compound	symmetry	case	functional	remark	Em(V_O) for 3D percolation (MLIP) [eV]
Bi2NiO4	P42/mbc	ion: O, by: vacancy, directions: 3	a learned potential (on structures that it relaxed and DFT didn't)	here with no correction for the supercell's size	0.95